Relaxed structures from a DFT study of InN (P63mc); wurtzite structure, in shear on (0001) along [2-1-10]

They can include metastable forms, forms that only their symmetry keeps from distorting, and reference structures, such as a clean host or a free molecule. Many lattices were held, and may come from another functional.

The crystal (InN), relaxed in r2SCAN with its shear strain held at 1.4% and its other strains free:
{"group": "Cc", "cell": {"a": 3.546, "b": 6.145, "c": 5.724, "beta": 90.8}, "sites": [["In", "4a", 0.4989, 0.1667, 0.0011], ["N", "4a", 0.0011, 0.3334, 0.1219]]}

The crystal (InN), relaxed in r2SCAN with its shear strain held at 3.5% and its other strains free:
{"group": "Cc", "cell": {"a": 3.543, "b": 6.146, "c": 5.729, "beta": 92.0}, "sites": [["In", "4a", 0.4972, 0.1666, 0.0009], ["N", "4a", 0.0028, 0.3336, 0.1221]]}

The crystal (InN), relaxed in r2SCAN with its shear strain held at 7% and its other strains free:
{"group": "Cc", "cell": {"a": 3.532, "b": 6.151, "c": 5.745, "beta": 94.0}, "sites": [["In", "4a", 0.4944, 0.1665, 0.0003], ["N", "4a", 0.0056, 0.3344, 0.1227]]}

The crystal (InN), relaxed in r2SCAN with its shear strain held at 10.5% and its other strains free:
{"group": "Cc", "cell": {"a": 3.514, "b": 6.161, "c": 5.772, "beta": 95.97}, "sites": [["In", "4a", 0.0086, 0.3339, 0.5006], ["N", "4a", 0.4914, 0.1645, 0.3764]]}

The crystal (InN), relaxed in r2SCAN with its shear strain held at 14% and its other strains free:
{"group": "Cc", "cell": {"a": 3.49, "b": 6.173, "c": 5.807, "beta": 97.93}, "sites": [["In", "4a", 0.4882, 0.1657, 0.9981], ["N", "4a", 0.0118, 0.3371, 0.1249]]}

The crystal (InN), relaxed in r2SCAN with its shear strain held at 17.5% and its other strains free:
{"group": "Cc", "cell": {"a": 3.461, "b": 6.187, "c": 5.848, "beta": 99.86}, "sites": [["In", "4a", 0.0153, 0.335, 0.5035], ["N", "4a", 0.4847, 0.1614, 0.3735]]}

The crystal (InN), relaxed in r2SCAN with its shear strain held at 21% and its other strains free:
{"group": "Cc", "cell": {"a": 3.428, "b": 6.203, "c": 5.893, "beta": 101.77}, "sites": [["In", "4a", 0.4808, 0.1642, 0.9947], ["N", "4a", 0.0192, 0.3405, 0.1283]]}

The crystal (InN), relaxed in r2SCAN with its shear strain held at 24.5% and its other strains free:
{"group": "Cc", "cell": {"a": 3.392, "b": 6.221, "c": 5.941, "beta": 103.65}, "sites": [["In", "4a", 0.4764, 0.1632, 0.9927], ["N", "4a", 0.0236, 0.3424, 0.1303]]}

The crystal (InN), relaxed in r2SCAN with its shear strain held at 31.5% and its other strains free:
{"group": "Cc", "cell": {"a": 3.312, "b": 6.26, "c": 5.956, "beta": 104.68}, "sites": [["In", "4a", 0.2725, 0.0897, 0.9876], ["N", "4a", 0.3505, 0.4044, 0.1354]]}

The crystal (InN), relaxed in r2SCAN with its shear strain held at 29.75% and its other strains free:
{"group": "Cc", "cell": {"a": 3.333, "b": 6.25, "c": 5.994, "beta": 105.79}, "sites": [["In", "4a", 0.2706, 0.0889, 0.9891], ["N", "4a", 0.3524, 0.4051, 0.1339]]}

The crystal (InN), relaxed in r2SCAN with its shear strain held at 28% and its other strains free:
{"group": "Cc", "cell": {"a": 3.353, "b": 6.239, "c": 5.989, "beta": 105.52}, "sites": [["In", "4a", 0.0288, 0.3381, 0.5097], ["N", "4a", 0.4712, 0.1559, 0.3673]]}

The crystal (InN), relaxed in PBEsol with its shear strain held at 1.4% and its other strains free:
{"group": "Cc", "cell": {"a": 3.535, "b": 6.125, "c": 5.713, "beta": 90.8}, "sites": [["In", "4a", 0.4989, 0.1666, 0.0009], ["N", "4a", 0.0011, 0.3334, 0.1221]]}

The crystal (InN), relaxed in PBEsol with its shear strain held at 3.5% and its other strains free:
{"group": "Cc", "cell": {"a": 3.532, "b": 6.127, "c": 5.717, "beta": 92.0}, "sites": [["In", "4a", 0.4972, 0.1666, 0.0008], ["N", "4a", 0.0028, 0.3336, 0.1222]]}

The crystal (InN), relaxed in PBEsol with its shear strain held at 7% and its other strains free:
{"group": "Cc", "cell": {"a": 3.521, "b": 6.133, "c": 5.733, "beta": 94.0}, "sites": [["In", "4a", 0.4943, 0.1664, 0.0002], ["N", "4a", 0.0057, 0.3344, 0.1228]]}

The crystal (InN), relaxed in PBEsol with its shear strain held at 10.5% and its other strains free:
{"group": "Cc", "cell": {"a": 3.503, "b": 6.142, "c": 5.759, "beta": 95.98}, "sites": [["In", "4a", 0.0087, 0.3338, 0.5008], ["N", "4a", 0.4913, 0.1644, 0.3762]]}

The crystal (InN), relaxed in PBEsol with its shear strain held at 14% and its other strains free:
{"group": "Cc", "cell": {"a": 3.479, "b": 6.156, "c": 5.792, "beta": 97.93}, "sites": [["In", "4a", 0.4881, 0.1657, 0.998], ["N", "4a", 0.0119, 0.3372, 0.125]]}

The crystal (InN), relaxed in PBEsol with its shear strain held at 17.5% and its other strains free:
{"group": "Cc", "cell": {"a": 3.451, "b": 6.171, "c": 5.83, "beta": 99.87}, "sites": [["In", "4a", 0.4845, 0.1651, 0.9965], ["N", "4a", 0.0155, 0.3388, 0.1265]]}

The crystal (InN), relaxed in PBEsol with its shear strain held at 21% and its other strains free:
{"group": "Cc", "cell": {"a": 3.418, "b": 6.189, "c": 5.873, "beta": 101.78}, "sites": [["In", "4a", 0.4805, 0.1642, 0.9947], ["N", "4a", 0.0195, 0.3406, 0.1283]]}

The crystal (InN), relaxed in PBEsol with its shear strain held at 24.5% and its other strains free:
{"group": "Cc", "cell": {"a": 3.382, "b": 6.208, "c": 5.92, "beta": 103.67}, "sites": [["In", "4a", 0.0239, 0.3368, 0.5073], ["N", "4a", 0.4761, 0.1575, 0.3697]]}

The crystal (InN), relaxed in PBEsol with its shear strain held at 28% and its other strains free:
{"group": "Cc", "cell": {"a": 3.343, "b": 6.229, "c": 5.967, "beta": 105.55}, "sites": [["In", "4a", 0.4709, 0.1617, 0.9904], ["N", "4a", 0.0291, 0.3441, 0.1326]]}

The crystal (InN), relaxed in PBEsol with its shear strain held at 31.5% and its other strains free:
{"group": "Cc", "cell": {"a": 3.3, "b": 6.251, "c": 5.93, "beta": 104.66}, "sites": [["In", "4a", 0.2269, 0.0901, 0.0124], ["N", "4a", 0.1501, 0.4043, 0.8646]]}

The crystal (InN), relaxed in PBEsol with its shear strain held at 29.75% and its other strains free:
{"group": "Cc", "cell": {"a": 3.321, "b": 6.241, "c": 5.969, "beta": 105.77}, "sites": [["In", "4a", 0.2289, 0.0891, 0.0109], ["N", "4a", 0.1481, 0.405, 0.8661]]}

The crystal (InN), relaxed in PBEsol with its shear strain held at 26.6% and its other strains free:
{"group": "Cc", "cell": {"a": 3.358, "b": 6.221, "c": 5.948, "beta": 104.8}, "sites": [["In", "4a", 0.473, 0.1623, 0.9913], ["N", "4a", 0.027, 0.3435, 0.1317]]}

The crystal (InN), relaxed in RPBE with the lattice free:
{"group": "P6_3mc", "cell": {"a": 3.61, "c": 5.835}, "sites": [["In", "2b", "1/3", "2/3", 0.9991], ["N", "2b", "1/3", "2/3", 0.3779]]}

The crystal (InN), relaxed in RPBE with its shear strain held at 1.4% and its other strains free:
{"group": "Cc", "cell": {"a": 3.61, "b": 6.252, "c": 5.836, "beta": 90.8}, "sites": [["In", "4a", 0.001, 0.3333, 0.4991], ["N", "4a", 0.499, 0.1666, 0.3779]]}

The crystal (InN), relaxed in RPBE with its shear strain held at 3.5% and its other strains free:
{"group": "Cc", "cell": {"a": 3.607, "b": 6.255, "c": 5.841, "beta": 92.0}, "sites": [["In", "4a", 0.0025, 0.3334, 0.4993], ["N", "4a", 0.4975, 0.1664, 0.3777]]}

The crystal (InN), relaxed in RPBE with its shear strain held at 7% and its other strains free:
{"group": "Cc", "cell": {"a": 3.596, "b": 6.261, "c": 5.858, "beta": 94.0}, "sites": [["In", "4a", 0.4949, 0.1664, 0.0002], ["N", "4a", 0.0051, 0.3343, 0.1228]]}

The crystal (InN), relaxed in RPBE with its shear strain held at 10.5% and its other strains free:
{"group": "Cc", "cell": {"a": 3.579, "b": 6.27, "c": 5.885, "beta": 95.98}, "sites": [["In", "4a", 0.4922, 0.1659, 0.9994], ["N", "4a", 0.0078, 0.3353, 0.1236]]}

The crystal (InN), relaxed in RPBE with its shear strain held at 14% and its other strains free:
{"group": "Cc", "cell": {"a": 3.557, "b": 6.282, "c": 5.92, "beta": 97.93}, "sites": [["In", "4a", 0.4894, 0.1655, 0.9983], ["N", "4a", 0.0106, 0.3368, 0.1247]]}

The crystal (InN), relaxed in RPBE with its shear strain held at 17.5% and its other strains free:
{"group": "Cc", "cell": {"a": 3.53, "b": 6.296, "c": 5.963, "beta": 99.86}, "sites": [["In", "4a", 0.0137, 0.3351, 0.5031], ["N", "4a", 0.4863, 0.1615, 0.3739]]}

The crystal (InN), relaxed in RPBE with its shear strain held at 21% and its other strains free:
{"group": "Cc", "cell": {"a": 3.499, "b": 6.314, "c": 6.01, "beta": 101.77}, "sites": [["In", "4a", 0.4829, 0.1639, 0.9954], ["N", "4a", 0.0171, 0.3401, 0.1276]]}

The crystal (InN), relaxed in RPBE with its shear strain held at 24.5% and its other strains free:
{"group": "Cc", "cell": {"a": 3.466, "b": 6.332, "c": 6.059, "beta": 103.65}, "sites": [["In", "4a", 0.4791, 0.1627, 0.9937], ["N", "4a", 0.0209, 0.3417, 0.1293]]}

The crystal (InN), relaxed in RPBE with its shear strain held at 31.5% and its other strains free:
{"group": "Cc", "cell": {"a": 3.389, "b": 6.374, "c": 6.083, "beta": 104.77}, "sites": [["In", "4a", 0.2301, 0.0904, 0.0107], ["N", "4a", 0.1469, 0.4052, 0.8663]]}

The crystal (InN), relaxed in RPBE with its shear strain held at 28% and its other strains free:
{"group": "Cc", "cell": {"a": 3.429, "b": 6.353, "c": 6.111, "beta": 105.51}, "sites": [["In", "4a", 0.4747, 0.1612, 0.9916], ["N", "4a", 0.0253, 0.3433, 0.1314]]}
